r²SCAN+U run on potassium copper manganese oxide KCuMn2O6 (#63) finished: formation energy = -1.66 eV per atom
HSEsol run on cadmium indium selenide CdIn2Se4 (#121) finished: formation energy = -0.69 eV per atom